First-principles data

formula; symmetry; case; functional; remark; result
RbYIn2Cl6; R3; -; PBEsol; without LO-TO splitting; top zone-centre optical mode 255 cm^-1
rhombohedral IrLiSSe; R3m, no. 160; -; MS-PBEl; -; V/N 21 A^3/atom
tetragonal HfSiV; P4/nmm, no. 129; -; PBEsol; -; "electronic density of states near the Fermi level (within about 0.2 eV) 0.447 states/eV per atom; orientationally averaged unscreened plasma frequency 3.750 eV; ab-plane unscreened plasma frequency 4.161 eV; bare c-axis plasma frequency ω_p,c 2.750 eV; ⟨ρλ⟩ (orientational average) 16.10 10⁻¹⁶ Ω m²; resistivity–mean free path product in the basal plane 13.12 10⁻¹⁶ Ω m²"
trigonal CaGa2Pt2Sr; P-3m1, no. 164; -; vdW-DF; -; calculated band gap 0.0 eV
trigonal La3LuO6; P3m1, no. 156; P = 15 GPa; PBEsol; -; calculated minimum direct band gap 3.824 eV
orthorhombic Br4O4Sc3V; Fmm2, no. 42; -; DD-RSH-CAM; -; net magnetic moment μ 0.2 μB per atom
orthorhombic CdCu2GeS2Te2; Fmm2, no. 42; -; PET-OMat-S (machine-learned potential); -; ΔH_f -0.3 eV per atom
Cu2HgSiS4; Pc; -; HSE06; -; V/N 20 A^3/atom
Ti2Pt; C2/m; -; r²SCAN; -; electronic density of states near the Fermi level (within about 0.4 eV) 0.641 states/eV per atom
hexagonal BiSbSc2; P63/mmc, no. 194; P = 1.5 GPa; PBEsol; without LO-TO splitting; top zone-centre optical mode 252 cm^-1
rhombohedral Ba2Pt3; R-3m, no. 166; -; PBEsol; -; "elastic stiffness c33 76.75 GPa; elastic stiffness c44 25.41 GPa; ν_H 0.324; polycrystalline P-wave velocity 3.149 km/s; speed of sound (shear waves, polycrystal) 1.608 km/s; elastic-constant Debye temperature T_D 178.1 K"
tetragonal CaZn4; I4/mmm, no. 139; -; PBEsol; -; ΔH_f -0.2 eV per atom
tetragonal ordered Mg0.5Cd0.5Se; P-4m2, no. 115; (001) biaxial strain, ε = -2.4%; WC; -; V/N 27 A^3/atom
CsRbS; P42/mmc; -; r²SCAN; -; hole effective mass (harmonic mean over directions) 2.159 mₑ
tetragonal AgAu4; I4/mmm, no. 139; -; r²SCAN; -; "phonon-limited basal-plane resistivity at room temperature 2.904 μΩ·cm; phonon-limited resistivity along the c axis at room temperature 3.956 μΩ·cm; EPC constant λ 0.212; mean free path l_e of conduction electrons at room temperature 29.33 nm"
Mg2PdO4; Cmmm; -; SevenNet-l3i5 (machine-learned potential); without LO-TO splitting; top zone-centre optical mode 562 cm^-1